CaGaF5 (space group C2/c)
functional: the Bethe-Salpeter equation (on r2SCAN's bands)
E_b^BSE (lowest singlet exciton): 1.804 eV
first bright exciton energy above S_1: 362 meV
total oscillator strength of the lowest bright exciton: 1.00 per nm³
oscillator strength f of the lowest-energy bright exciton, maximized over light polarization: 3.0 per nm³
ΔE_ST: 193.1 meV